Computed values

r²SCAN run on BN (space group F-43m), Rh on B's site (remark: the spin is unsure) finished: number of unpaired electrons in the +2 charge state = 0.0, number of unpaired electrons in the +1 charge state = 1, number of unpaired electrons in the -1 charge state = 3, number of unpaired electrons in the -2 charge state = 2, on-site magnetic moment of Rh in the +1 charge state, integrated over the PAW sphere = 0.52 μ_B, on-site magnetic moment of Rh in the -1 charge state, integrated over the PAW sphere = 1.66 μ_B
r2SCAN+rVV10 run on cubic CdMg3Te4 (space group P-43m, cubic), silicon interstitial defect (Si_{i}), ordered phase of the alloy (remark: the spin is unsure; a lower state may be missing; the guest may have taken a host atom's site) finished: number of unpaired electrons in the +4 charge state = 0.0